Task: estimate the HSE06 result for GaTbBa2Se5 (Cmc2_1, #36).
Answer: ΔE_f -1.86 eV atom⁻¹

Q: What does HSE06 give for As2O5 (P41212)?
A: The ΔE_f is -1.12 eV atom⁻¹.
Experimentally, As2O5 (P212121) has a formation enthalpy of -217.9 kcal/mol (291 K).

Q: What does r2SCAN give for Pa2GeO6 (Cm, #8)?
A: The ΔE_f is -3.20 eV atom⁻¹.

Task: estimate the r2SCAN result for Au3Ca2Sb (Pmm2, #25).
Answer: ΔE_f -0.79 eV atom⁻¹

Task: estimate the r2SCAN+rVV10 result for Ba4NaB3N6 (Im-3m, #229).
Answer: ΔE_f -1.23 eV atom⁻¹

Task: estimate the r2SCAN+rVV10 result for VTaO4 (P2_12_12, #18).
Answer: ΔE_f -2.96 eV atom⁻¹

Task: estimate the r2SCAN result for Cu5HgV2O12 (Pnn2).
Answer: ΔE_f -1.22 eV atom⁻¹

Task: estimate the rev-vdW-DF2 result for Mo2Te3 (P2_1/m, #11).
Answer: ΔE_f -0.14 eV atom⁻¹

Q: What does r2SCAN+U give for Mg5Co2O8 (Immm) (no spin)?
A: The ΔE_f is -2.40 eV atom⁻¹.

Task: estimate the HSE06 result for IrTaO4 (Fdd2).
Answer: ΔE_f -1.96 eV atom⁻¹

Task: estimate the r2SCAN result for Ca2GaO5B (Ima2, #46).
Answer: ΔE_f -2.80 eV atom⁻¹

Q: What does r2SCAN+U give for VLiO3 (Pbcn, #60)?
A: The ΔE_f is -2.41 eV atom⁻¹.